Calculated properties

TiSi5C6 (P3m1); r²SCAN; Debye temperature derived from elastic moduli: 910.6 K